Computed values

1. sulvanite-type copper vanadium telluride: QSGW minimum direct band gap (QSGW) 1.25 eV